First-principles data

1. Zr2TiSnTe8 in P2/m: WC energy of formation -0.6 eV per atom
2. Li5PS4Cl2 in Amm2, +1.5% strain applied along the [010] axis: HSE06 theoretical band gap 4.0 eV